Relaxed structures from a DFT study of Al(CH3CH(CH2)CH3)3 adsorbed on Al/Sc-terminated Al3Sc(111) precovered with 15.3 Al per nm²

They can include metastable forms and reference structures, such as a clean host or a free molecule. Learned potentials proposed many of the starting structures, and made any amorphous part.

A slab (Al116C12H27Sc28), relaxed in rev-vdW-DF2 with the first 56 atoms held:
183
Lattice="15.3199 0 0 -7.66 13.2674 0 0 0 30" pbc="T T F"
Sc 0 0 6
Al 7.66 0 6
Al 2.736 0.948 6
Al 10.396 0.948 6
Sc 5.471 1.895 6
Al 13.131 1.895 6
Al 0.547 2.843 6
Al 8.207 2.843 6
Al 3.283 3.791 6
Sc 10.943 3.791 6
Al -1.641 4.738 6
Al 6.019 4.738 6
Sc 1.094 5.686 6
Al 8.754 5.686 6
Al -3.83 6.634 6
Al 3.83 6.634 6
Al -1.094 7.581 6
Sc 6.566 7.581 6
Al 1.641 8.529 6
Al 9.301 8.529 6
Sc -3.283 9.477 6
Al 4.377 9.477 6
Al -0.547 10.424 6
Al 7.113 10.424 6
Al -5.471 11.372 6
Sc 2.189 11.372 6
Al -2.736 12.32 6
Al 4.924 12.32 6
Al 6.019 0.316 8.364
Al 13.678 0.316 8.364
Al 1.094 1.264 8.364
Sc 8.754 1.264 8.364
Al 3.83 2.211 8.364
Al 11.49 2.211 8.364
Sc -1.094 3.159 8.364
Al 6.566 3.159 8.364
Al 1.641 4.107 8.364
Al 9.301 4.107 8.364
Sc 4.377 5.054 8.364
Al 12.037 5.054 8.364
Al -0.547 6.002 8.364
Al 7.113 6.002 8.364
Al 2.189 6.95 8.364
Sc 9.848 6.95 8.364
Al -2.736 7.897 8.364
Al 4.924 7.897 8.364
Sc 0 8.845 8.364
Al 7.66 8.845 8.364
Al -4.924 9.793 8.364
Al 2.736 9.793 8.364
Al -2.189 10.74 8.364
Sc 5.471 10.74 8.364
Al 0.547 11.688 8.364
Al 8.207 11.688 8.364
Sc -4.377 12.636 8.364
Al 3.283 12.636 8.364
Al 4.395 0.636 10.742
Al -0.54 1.599 10.72
Al 4.933 3.486 10.733
Sc 7.661 4.42 10.742
Al 5.457 6.32 10.712
Al 8.221 7.258 10.711
Al -4.384 8.185 10.703
Sc 3.274 8.227 10.746
Al -1.642 9.141 10.716
Al 6.007 9.184 10.703
Sc 8.757 10.11 10.739
Al -3.832 11.063 10.711
Al 6.558 12.001 10.715
Al -5.989 12.958 10.709
Sc 12.037 0.636 10.767
Al 7.134 1.577 10.753
Sc 2.207 2.538 10.753
Al 9.852 2.522 10.762
Al 12.611 3.466 10.764
Al 0.023 4.437 10.828
Al 10.408 5.348 10.755
Al 2.727 5.384 10.813
Sc -2.182 6.302 10.76
Al 0.545 7.251 10.818
Al 1.08 10.103 10.752
Al 3.808 11.071 10.756
Sc -1.092 11.998 10.763
Al 1.638 12.965 10.765
Sc 6.573 7.631 12.958
Sc -3.352 9.438 12.98
Sc -7.608 13.257 12.974
Al 2.786 0.934 13.146
Sc 5.529 1.924 13.095
Al 13.206 1.869 13.143
Sc 10.97 3.741 13.136
Al 6.025 4.81 13.09
Al 11.466 6.602 13.149
Al 3.876 6.686 13.138
Al 9.283 8.494 13.12
Al 1.635 8.572 13.148
Al 4.378 9.523 13.149
Al -0.63 10.376 13.123
Al 7.106 10.443 13.138
Al -5.457 11.392 13.137
Sc 2.124 11.403 13.135
Al 7.632 0.018 13.17
Al 0.609 2.803 13.173
Al 8.241 2.878 13.176
Al 3.369 3.818 13.191
Al 8.751 5.71 13.181
Al -1.121 7.612 13.214
Al -2.753 12.294 13.192
Al 4.949 12.313 13.194
Al 10.398 0.926 13.257
Al -1.645 4.703 13.26
Sc 1.125 5.694 13.39
Al 13.869 0.29 15.439
Al 6.989 6.089 15.435
Al 1.26 1.107 15.454
Al -3.063 7.906 15.502
Al 5.038 8.139 15.468
Al 7.651 8.886 15.483
Al -5.057 9.743 15.461
Al 3.091 9.979 15.534
Al -2.338 10.517 15.486
Al 8.256 11.658 15.494
Al 3.998 1.585 15.575
Al 5.22 3.984 15.572
Al 9.093 4.436 15.622
Al 11.756 5.213 15.569
Al -1.001 6.233 15.614
Al 0.418 10.503 15.595
Al -1.682 13.101 15.644
Al 7.265 2.219 15.655
Al 12.534 2.608 15.694
Al -0.301 3.541 15.675
Al 1.292 7.864 15.701
Al 3.667 12.675 15.653
Al 1.01 13.035 15.727
Al 2.386 3.607 15.762
Al 3.464 6.093 15.778
Al 9.659 7.067 15.812
Al 5.689 10.832 15.825
Al -4.418 12.314 15.833
Al 10.039 2.003 15.878
Al 1.139 5.536 17.005
Al -0.987 8.699 17.013
H -3.411 9.768 18.39
H -0.635 2.366 18.579
H -1.884 4.717 18.863
H 2.528 7.762 18.904
H 3.515 5.335 18.993
C -0.896 8.686 19.015
H -0.194 7.873 19.314
H -2.724 7.599 19.407
H -0.388 9.61 19.354
H 12.255 2.579 19.486
Al 0.447 5.562 19.494
C -3.172 9.698 19.464
C -0.301 2.455 19.628
H 0.73 2.858 19.611
H 3.966 8.373 19.749
C -1.342 4.766 19.828
H 4.951 6.007 19.795
C -2.232 8.528 19.761
H -2.709 10.654 19.764
C 2.968 7.932 19.904
H -0.241 1.438 20.046
C 3.942 5.605 19.976
H -4.122 9.595 20.01
C -1.26 3.346 20.427
H 2.343 8.676 20.423
C 12.675 2.695 20.501
H -1.949 5.413 20.487
H 4.043 4.677 20.561
C 3.054 6.624 20.695
H 12.72 1.696 20.963
C 1.657 6.048 20.992
H 11.976 3.312 21.084
C -2.011 8.401 21.273
H -0.865 3.428 21.458
H -1.347 7.558 21.517
H 1.753 5.127 21.602
H 1.086 6.754 21.625
H 3.542 6.857 21.662
H -1.544 9.319 21.668
H -2.962 8.248 21.806

A slab (Al116C12H27Sc28), relaxed in rev-vdW-DF2 with the first 56 atoms held:
183
Lattice="15.3199 0 0 -7.66 13.2674 0 0 0 30" pbc="T T F"
Sc 0 0 6
Al 7.66 0 6
Al 2.736 0.948 6
Al 10.396 0.948 6
Sc 5.471 1.895 6
Al 13.131 1.895 6
Al 0.547 2.843 6
Al 8.207 2.843 6
Al 3.283 3.791 6
Sc 10.943 3.791 6
Al -1.641 4.738 6
Al 6.019 4.738 6
Sc 1.094 5.686 6
Al 8.754 5.686 6
Al -3.83 6.634 6
Al 3.83 6.634 6
Al -1.094 7.581 6
Sc 6.566 7.581 6
Al 1.641 8.529 6
Al 9.301 8.529 6
Sc -3.283 9.477 6
Al 4.377 9.477 6
Al -0.547 10.424 6
Al 7.113 10.424 6
Al -5.471 11.372 6
Sc 2.189 11.372 6
Al -2.736 12.32 6
Al 4.924 12.32 6
Al 6.019 0.316 8.364
Al 13.678 0.316 8.364
Al 1.094 1.264 8.364
Sc 8.754 1.264 8.364
Al 3.83 2.211 8.364
Al 11.49 2.211 8.364
Sc -1.094 3.159 8.364
Al 6.566 3.159 8.364
Al 1.641 4.107 8.364
Al 9.301 4.107 8.364
Sc 4.377 5.054 8.364
Al 12.037 5.054 8.364
Al -0.547 6.002 8.364
Al 7.113 6.002 8.364
Al 2.189 6.95 8.364
Sc 9.848 6.95 8.364
Al -2.736 7.897 8.364
Al 4.924 7.897 8.364
Sc 0 8.845 8.364
Al 7.66 8.845 8.364
Al -4.924 9.793 8.364
Al 2.736 9.793 8.364
Al -2.189 10.74 8.364
Sc 5.471 10.74 8.364
Al 0.547 11.688 8.364
Al 8.207 11.688 8.364
Sc -4.377 12.636 8.364
Al 3.283 12.636 8.364
Al 4.4 0.636 10.733
Al -0.517 1.571 10.741
Al 7.133 1.584 10.726
Sc 2.228 2.537 10.741
Al 9.846 2.514 10.723
Al 12.624 3.448 10.72
Al 4.932 3.518 10.723
Al 10.39 5.359 10.733
Al 5.459 6.342 10.735
Al 8.207 7.266 10.748
Al -4.387 8.184 10.723
Sc 3.259 8.236 10.746
Al -1.651 9.134 10.734
Al 6.003 9.192 10.72
Al 1.056 10.086 10.712
Al -3.822 11.057 10.745
Al 3.826 11.065 10.725
Al -5.983 12.954 10.738
Al 1.632 12.97 10.713
Sc 12.044 0.621 10.786
Al 0.027 4.423 10.797
Sc 7.665 4.428 10.784
Al 2.721 5.391 10.799
Sc -2.192 6.283 10.753
Al 0.54 7.238 10.796
Sc 8.763 10.108 10.758
Sc -1.094 12.004 10.778
Al 6.569 12.002 10.755
Sc 5.539 1.974 13.027
Sc 10.98 3.723 13.018
Sc 6.527 7.686 13.036
Sc -3.331 9.412 13.039
Sc 2.094 11.391 12.986
Al 2.838 0.96 13.12
Al 13.206 1.856 13.137
Al 0.624 2.8 13.103
Al 6.024 4.852 13.138
Al 11.449 6.557 13.124
Al 3.811 6.719 13.143
Al -1.153 7.534 13.147
Al 4.305 9.554 13.112
Al -0.625 10.376 13.127
Al 7.092 10.463 13.141
Sc -7.58 13.238 13.08
Al 7.618 0.015 13.188
Al 10.4 0.919 13.155
Al 8.239 2.888 13.192
Al 3.347 3.835 13.218
Al -1.626 4.669 13.211
Al 9.28 8.492 13.169
Al 1.566 8.553 13.209
Al -5.411 11.371 13.177
Al 8.743 5.692 13.302
Al -2.712 12.323 13.287
Al 4.892 12.327 13.331
Sc 1.092 5.672 13.353
Al 1.58 1.057 15.503
Al 10.009 2.369 15.501
Al 12.614 2.97 15.539
Al 5.407 3.79 15.546
Al -3.163 7.621 15.516
Al 4.927 8.541 15.536
Al 7.561 9.094 15.547
Al 0.666 10.465 15.521
Al 3.402 10.9 15.51
Al 1.573 13.018 15.479
Al 14.183 0.784 15.562
Al 4.328 1.307 15.581
Al 7.26 1.825 15.583
Al 11.001 5.119 15.566
Al 6.521 6.309 15.591
Al -5.015 9.576 15.555
Al -2.062 10.104 15.586
Al -6.753 11.704 15.573
Al 0.036 3.372 15.678
Al 3.742 6.014 15.778
Al 9.182 7.039 15.85
Al -0.388 7.89 15.76
Al 5.965 11.352 15.824
Al 8.321 4.368 15.914
Al -1.556 5.473 15.944
Al 2.262 8.259 15.921
Al -4.016 12.021 15.851
Al -1.248 12.635 15.887
Al 2.686 3.544 15.966
Al 11.691 0.281 16.502
Al 1.125 5.747 16.544
H 0.666 0.69 18.239
H 11.004 1.308 18.203
H 5.855 10.26 18.222
Al 5.985 12.912 18.296
H -0.538 1.928 18.545
H 8.366 9.818 18.596
C 11.759 0.664 18.715
H 2.792 11.437 18.653
H 1.546 12.705 18.685
C -0.226 0.909 18.859
H 8.615 11.548 18.917
C 5.862 11.034 19.018
H 12.399 1.459 19.148
C 2.315 12.197 19.293
C 8.34 10.589 19.386
H 4.867 10.938 19.49
C 3.325 13.206 19.84
H 2.204 1.748 19.852
H 6.587 8.496 19.897
C 6.954 10.637 20.033
H 9.12 10.338 20.122
H 1.799 11.675 20.113
H 9.543 1.539 20.162
H 1.002 3.002 20.23
C 0.218 0.972 20.334
C 1.351 1.992 20.504
H 4.048 12.654 20.468
H -7.043 13.249 20.621
C 10.288 0.966 20.739
C 6.626 9.281 20.671
H 6.977 11.391 20.843
H 13.914 2.263 20.998
H 13.591 0.526 21.239
H 11.007 1.68 21.165
H 5.648 9.303 21.175
C 14.376 1.299 21.273
H 7.387 8.989 21.412
H 1.712 2.028 21.544
H 9.762 0.472 21.571
H -0.606 1.38 22.317

A slab (Al116C12H27Sc28), relaxed in rev-vdW-DF2 with the first 56 atoms held:
183
Lattice="15.3199 0 0 -7.66 13.2674 0 0 0 30" pbc="T T F"
Sc 0 0 6
Al 7.66 0 6
Al 2.736 0.948 6
Al 10.396 0.948 6
Sc 5.471 1.895 6
Al 13.131 1.895 6
Al 0.547 2.843 6
Al 8.207 2.843 6
Al 3.283 3.791 6
Sc 10.943 3.791 6
Al -1.641 4.738 6
Al 6.019 4.738 6
Sc 1.094 5.686 6
Al 8.754 5.686 6
Al -3.83 6.634 6
Al 3.83 6.634 6
Al -1.094 7.581 6
Sc 6.566 7.581 6
Al 1.641 8.529 6
Al 9.301 8.529 6
Sc -3.283 9.477 6
Al 4.377 9.477 6
Al -0.547 10.424 6
Al 7.113 10.424 6
Al -5.471 11.372 6
Sc 2.189 11.372 6
Al -2.736 12.32 6
Al 4.924 12.32 6
Al 6.019 0.316 8.364
Al 13.678 0.316 8.364
Al 1.094 1.264 8.364
Sc 8.754 1.264 8.364
Al 3.83 2.211 8.364
Al 11.49 2.211 8.364
Sc -1.094 3.159 8.364
Al 6.566 3.159 8.364
Al 1.641 4.107 8.364
Al 9.301 4.107 8.364
Sc 4.377 5.054 8.364
Al 12.037 5.054 8.364
Al -0.547 6.002 8.364
Al 7.113 6.002 8.364
Al 2.189 6.95 8.364
Sc 9.848 6.95 8.364
Al -2.736 7.897 8.364
Al 4.924 7.897 8.364
Sc 0 8.845 8.364
Al 7.66 8.845 8.364
Al -4.924 9.793 8.364
Al 2.736 9.793 8.364
Al -2.189 10.74 8.364
Sc 5.471 10.74 8.364
Al 0.547 11.688 8.364
Al 8.207 11.688 8.364
Sc -4.377 12.636 8.364
Al 3.283 12.636 8.364
Sc 12.04 0.635 10.741
Al -0.536 1.593 10.711
Sc 2.21 2.532 10.74
Al 4.935 3.49 10.745
Al 12.595 3.466 10.738
Al 5.46 6.331 10.711
Al 8.211 7.268 10.713
Al -4.383 8.185 10.712
Al -1.629 9.145 10.727
Al 6 9.181 10.703
Sc 8.757 10.11 10.741
Al -3.825 11.068 10.722
Al 6.553 11.997 10.708
Al -5.989 12.952 10.703
Al 4.404 0.641 10.75
Al 7.132 1.579 10.762
Al 9.844 2.514 10.752
Al 0.017 4.426 10.805
Sc 7.66 4.428 10.759
Al 2.724 5.384 10.809
Al 10.397 5.358 10.75
Sc -2.185 6.297 10.768
Al 0.547 7.248 10.826
Sc 3.268 8.216 10.755
Al 1.076 10.093 10.761
Al 3.806 11.06 10.751
Sc -1.087 12.008 10.773
Al 1.639 12.957 10.764
Sc 6.559 7.662 12.982
Sc -3.322 9.442 12.984
Sc -7.621 13.239 12.955
Al 2.774 0.925 13.139
Sc 5.536 1.933 13.126
Al 13.192 1.854 13.1
Al 0.572 2.774 13.125
Sc 10.945 3.735 13.104
Al 3.329 3.773 13.135
Al 6.027 4.837 13.104
Al 9.301 8.509 13.136
Al 4.362 9.518 13.137
Al -0.603 10.37 13.141
Al 7.094 10.457 13.125
Al -5.452 11.376 13.14
Sc 2.131 11.378 13.127
Al 10.41 0.905 13.189
Al 8.239 2.867 13.155
Al -1.648 4.653 13.223
Al 8.739 5.721 13.199
Al 3.868 6.64 13.205
Al 11.455 6.604 13.169
Al -1.149 7.558 13.2
Al -2.755 12.301 13.208
Al 4.946 12.315 13.168
Al 7.647 0.008 13.274
Sc 1.094 5.657 13.345
Al 1.606 8.552 13.253
Al 13.803 0.37 15.426
Al 1.239 1.058 15.447
Al 3.808 1.794 15.538
Al 5.523 3.864 15.534
Al 6.993 6.234 15.494
Al -2.954 7.836 15.481
Al 5.077 8.172 15.494
Al 7.674 8.972 15.473
Al -4.988 9.764 15.497
Al 3.002 9.947 15.524
Al -2.299 10.555 15.464
Al 8.249 11.678 15.482
Al 12.902 2.962 15.599
Al 8.914 4.393 15.646
Al 11.427 5.212 15.601
Al 2.578 7.233 15.589
Al 3.665 12.635 15.604
Al 7.476 2.114 15.7
Al 10.36 2.092 15.671
Al 2.831 4.455 15.663
Al -0.104 8.037 15.742
Al 0.373 10.668 15.682
Al -1.769 13.211 15.689
Al 0.272 3.473 15.756
Al -1.339 5.629 15.802
Al 9.589 7.136 15.847
Al 5.661 10.838 15.798
Al -4.404 12.391 15.812
Al 1.105 13.115 15.915
Al 4.715 5.976 16.967
Al 0.941 5.781 17.086
H 2.279 8.507 18.528
H 6.945 4.676 18.7
H -0.538 3.339 18.794
H 6.78 7.259 18.8
H 0.474 1.878 18.869
C 4.381 5.795 18.941
H -0.277 8.05 18.881
H 3.841 4.832 19.054
H 3.687 6.635 19.159
H 2.057 10.149 19.164
C -0.223 2.504 19.447
C 2.254 9.105 19.457
H -0.441 9.715 19.484
Al 1.552 5.605 19.626
H 14.2 1.903 19.666
C 6.495 4.644 19.707
H 2.388 3.159 19.801
H 5.952 3.689 19.799
C 6.328 7.16 19.803
C -0.208 8.682 19.786
C 5.564 5.839 19.922
H 3.258 9.065 19.91
H 5.665 8.026 19.955
C 1.736 3.789 20.435
H 7.316 4.641 20.441
C 1.183 8.58 20.415
H 7.141 7.218 20.542
H -0.991 8.345 20.484
C 0.426 3.03 20.728
H -0.904 4.754 20.899
C 1.485 7.148 20.886
H 5.164 5.773 20.954
H 1.189 9.243 21.303
H 0.668 2.152 21.358
H 2.289 3.946 21.382
H 2.45 7.125 21.431
C -0.564 3.897 21.512
H 0.729 6.84 21.635
H -1.463 3.328 21.794
H -0.112 4.301 22.431

A slab (Al116C12H27Sc28), relaxed in rev-vdW-DF2 with the first 56 atoms held:
183
Lattice="15.3199 0 0 -7.66 13.2674 0 0 0 30" pbc="T T F"
Sc 0 0 6
Al 7.66 0 6
Al 2.736 0.948 6
Al 10.396 0.948 6
Sc 5.471 1.895 6
Al 13.131 1.895 6
Al 0.547 2.843 6
Al 8.207 2.843 6
Al 3.283 3.791 6
Sc 10.943 3.791 6
Al -1.641 4.738 6
Al 6.019 4.738 6
Sc 1.094 5.686 6
Al 8.754 5.686 6
Al -3.83 6.634 6
Al 3.83 6.634 6
Al -1.094 7.581 6
Sc 6.566 7.581 6
Al 1.641 8.529 6
Al 9.301 8.529 6
Sc -3.283 9.477 6
Al 4.377 9.477 6
Al -0.547 10.424 6
Al 7.113 10.424 6
Al -5.471 11.372 6
Sc 2.189 11.372 6
Al -2.736 12.32 6
Al 4.924 12.32 6
Al 6.019 0.316 8.364
Al 13.678 0.316 8.364
Al 1.094 1.264 8.364
Sc 8.754 1.264 8.364
Al 3.83 2.211 8.364
Al 11.49 2.211 8.364
Sc -1.094 3.159 8.364
Al 6.566 3.159 8.364
Al 1.641 4.107 8.364
Al 9.301 4.107 8.364
Sc 4.377 5.054 8.364
Al 12.037 5.054 8.364
Al -0.547 6.002 8.364
Al 7.113 6.002 8.364
Al 2.189 6.95 8.364
Sc 9.848 6.95 8.364
Al -2.736 7.897 8.364
Al 4.924 7.897 8.364
Sc 0 8.845 8.364
Al 7.66 8.845 8.364
Al -4.924 9.793 8.364
Al 2.736 9.793 8.364
Al -2.189 10.74 8.364
Sc 5.471 10.74 8.364
Al 0.547 11.688 8.364
Al 8.207 11.688 8.364
Sc -4.377 12.636 8.364
Al 3.283 12.636 8.364
Al 4.396 0.635 10.728
Al -0.517 1.578 10.748
Al 7.136 1.582 10.72
Al 9.844 2.509 10.723
Al 12.618 3.443 10.71
Al 4.932 3.521 10.713
Al 10.393 5.354 10.729
Sc -2.193 6.283 10.724
Al 5.464 6.342 10.73
Al 8.212 7.267 10.749
Al -4.387 8.187 10.729
Sc 3.253 8.241 10.735
Al -1.651 9.145 10.732
Al 6.005 9.189 10.722
Al 1.048 10.08 10.734
Al -3.825 11.06 10.749
Al 3.816 11.07 10.727
Al -5.983 12.956 10.733
Al 1.633 12.964 10.725
Sc 12.041 0.626 10.784
Sc 2.218 2.534 10.753
Al 0.029 4.42 10.81
Sc 7.671 4.426 10.78
Al 2.712 5.392 10.8
Al 0.537 7.246 10.802
Sc 8.759 10.112 10.775
Sc -1.094 12.009 10.782
Al 6.567 12.003 10.752
Sc 5.539 1.971 13.007
Sc 10.983 3.706 13.014
Sc 6.537 7.675 13.046
Sc 2.105 11.388 13.023
Al 2.838 0.969 13.122
Al 13.228 1.834 13.144
Al -1.625 4.649 13.131
Al 6.037 4.838 13.121
Al 11.462 6.551 13.107
Al 3.818 6.719 13.083
Al -1.172 7.529 13.098
Sc -3.33 9.42 13.055
Al 4.322 9.562 13.095
Al -0.616 10.377 13.134
Sc -7.554 13.236 13.066
Al 7.619 0.009 13.201
Al 10.416 0.909 13.202
Al 0.641 2.8 13.239
Al 8.242 2.88 13.194
Al 3.359 3.847 13.155
Al 9.287 8.481 13.186
Al 7.098 10.462 13.189
Al -5.405 11.375 13.187
Al 8.756 5.679 13.296
Al 1.615 8.549 13.253
Al -2.702 12.333 13.28
Al 4.915 12.326 13.287
Sc 1.091 5.679 13.411
Al 4.358 1.221 15.548
Al 12.615 2.949 15.518
Al 5.327 3.788 15.52
Al 11.013 5.126 15.538
Al -3.041 7.569 15.491
Al -0.055 7.748 15.54
Al 4.836 8.433 15.467
Al 3.359 10.698 15.523
Al 1.423 12.959 15.546
Al 14.246 0.721 15.612
Al 1.644 0.943 15.571
Al 7.197 1.78 15.551
Al 9.975 2.337 15.573
Al 3.523 6.049 15.619
Al 6.445 6.25 15.575
Al 7.503 9.056 15.591
Al -5.028 9.47 15.599
Al -1.945 9.974 15.579
Al 0.723 10.341 15.56
Al 8.542 11.644 15.607
Al -1.428 5.431 15.725
Al 2.65 3.501 15.799
Al 5.919 11.342 15.815
Al -3.992 11.893 15.786
Al 11.671 0.138 15.908
Al 8.272 4.328 15.913
Al 9.12 6.974 15.862
Al -1.284 12.538 15.937
Al 0.022 3.187 15.965
Al 1.116 5.617 16.738
Al 2.373 8.347 16.79
H -0.903 8.372 18.22
H 3.819 8.924 18.269
H -2.419 6.239 18.533
H 3.666 5.148 18.738
H 1.216 10.676 18.716
H 2.882 11.297 18.688
C 2.971 8.482 18.846
H 1.447 3.761 19.048
Al 1.183 7.035 19.023
C -0.473 8.15 19.218
H -3.234 8.602 19.18
H 3.479 7.609 19.296
C 2.114 10.833 19.333
H -1.165 5.432 19.506
C -2.008 6.143 19.554
H -0.214 9.138 19.643
H 4.494 3.987 19.799
C 3.895 4.912 19.794
C 2.632 9.527 19.934
H 2.363 2.639 20.081
C 1.78 3.574 20.083
C -1.58 7.515 20.084
H 1.861 11.556 20.123
H -2.79 5.692 20.185
H 4.528 5.722 20.191
C -2.798 8.441 20.182
H 4.685 10.203 20.209
C 2.608 4.749 20.608
H 1.839 9.121 20.59
H -2.518 9.427 20.585
H 0.88 3.414 20.698
C 1.779 6.045 20.663
H -3.583 8.016 20.828
C 3.862 9.783 20.812
H -1.181 7.372 21.108
H 0.848 5.849 21.23
H 2.325 6.8 21.265
H 4.225 8.853 21.275
H 2.911 4.493 21.643
H 3.633 10.498 21.617

A slab (Al115Sc28), relaxed in rev-vdW-DF2 with the first 56 atoms held:
143
Lattice="15.3199 0 0 -7.66 13.2674 0 0 0 30" pbc="T T F"
Sc 0 0 6
Al 7.66 0 6
Al 2.736 0.948 6
Al 10.396 0.948 6
Sc 5.471 1.895 6
Al 13.131 1.895 6
Al 0.547 2.843 6
Al 8.207 2.843 6
Al 3.283 3.791 6
Sc 10.943 3.791 6
Al -1.641 4.738 6
Al 6.019 4.738 6
Sc 1.094 5.686 6
Al 8.754 5.686 6
Al -3.83 6.634 6
Al 3.83 6.634 6
Al -1.094 7.581 6
Sc 6.566 7.581 6
Al 1.641 8.529 6
Al 9.301 8.529 6
Sc -3.283 9.477 6
Al 4.377 9.477 6
Al -0.547 10.424 6
Al 7.113 10.424 6
Al -5.471 11.372 6
Sc 2.189 11.372 6
Al -2.736 12.32 6
Al 4.924 12.32 6
Al 6.019 0.316 8.364
Al 13.678 0.316 8.364
Al 1.094 1.264 8.364
Sc 8.754 1.264 8.364
Al 3.83 2.211 8.364
Al 11.49 2.211 8.364
Sc -1.094 3.159 8.364
Al 6.566 3.159 8.364
Al 1.641 4.107 8.364
Al 9.301 4.107 8.364
Sc 4.377 5.054 8.364
Al 12.037 5.054 8.364
Al -0.547 6.002 8.364
Al 7.113 6.002 8.364
Al 2.189 6.95 8.364
Sc 9.848 6.95 8.364
Al -2.736 7.897 8.364
Al 4.924 7.897 8.364
Sc 0 8.845 8.364
Al 7.66 8.845 8.364
Al -4.924 9.793 8.364
Al 2.736 9.793 8.364
Al -2.189 10.74 8.364
Sc 5.471 10.74 8.364
Al 0.547 11.688 8.364
Al 8.207 11.688 8.364
Sc -4.377 12.636 8.364
Al 3.283 12.636 8.364
Al 4.401 0.634 10.731
Al -0.515 1.581 10.732
Al 7.133 1.582 10.726
Sc 2.227 2.537 10.748
Al 9.847 2.511 10.724
Al 12.623 3.447 10.719
Al 4.933 3.519 10.72
Al 10.391 5.354 10.733
Sc -2.195 6.282 10.748
Al 5.459 6.343 10.732
Al 8.206 7.266 10.745
Al -4.392 8.18 10.723
Sc 3.259 8.239 10.748
Al -1.654 9.134 10.736
Al 6.001 9.194 10.723
Al 1.057 10.09 10.719
Al -3.825 11.054 10.744
Al 3.821 11.071 10.734
Al 6.57 12.007 10.743
Al -5.975 12.954 10.725
Al 1.634 12.965 10.724
Sc 12.042 0.627 10.778
Al 0.03 4.426 10.797
Sc 7.668 4.426 10.781
Al 2.72 5.393 10.797
Al 0.538 7.241 10.798
Sc 8.757 10.11 10.771
Sc -1.094 12.005 10.781
Sc 5.537 1.974 13.022
Sc 10.983 3.702 13.021
Sc 6.531 7.678 13.033
Sc -3.347 9.403 13.038
Sc 2.094 11.391 13.021
Sc -7.553 13.251 13.033
Al 2.842 0.963 13.126
Al 13.228 1.837 13.133
Al 0.632 2.812 13.138
Al 6.023 4.849 13.127
Al 11.451 6.54 13.124
Al 3.814 6.722 13.139
Al -1.16 7.533 13.148
Al 4.313 9.562 13.129
Al -0.64 10.37 13.13
Al 7.615 0.011 13.197
Al 10.413 0.904 13.191
Al 8.242 2.881 13.196
Al 3.35 3.848 13.204
Al -1.62 4.652 13.189
Al 9.275 8.479 13.171
Al 1.562 8.559 13.196
Al 7.087 10.472 13.175
Al -5.413 11.377 13.177
Sc 1.093 5.687 13.349
Al 8.746 5.678 13.296
Al -2.717 12.319 13.283
Al 4.921 12.333 13.284
Al 1.609 0.993 15.535
Al 12.613 2.912 15.537
Al 5.413 3.771 15.532
Al -3.2 7.591 15.525
Al 4.893 8.45 15.526
Al 0.594 10.383 15.542
Al 14.224 0.701 15.572
Al 4.339 1.29 15.576
Al 7.237 1.79 15.559
Al 9.986 2.316 15.563
Al 10.995 5.083 15.572
Al 6.522 6.273 15.572
Al 7.522 9.068 15.569
Al -5.053 9.562 15.561
Al -2.123 10.076 15.588
Al 3.289 10.672 15.564
Al 8.471 11.69 15.566
Al 1.4 12.949 15.557
Al 0.025 3.273 15.757
Al 3.725 5.945 15.757
Al 9.171 7.016 15.829
Al -0.456 7.838 15.793
Al 5.865 11.294 15.819
Al -4.099 12.013 15.812
Al 11.654 0.097 15.888
Al 2.682 3.494 15.934
Al 8.32 4.338 15.906
Al -1.566 5.413 15.889
Al 2.194 8.128 15.893
Al -1.345 12.606 15.899
Al 1.099 5.679 16.537
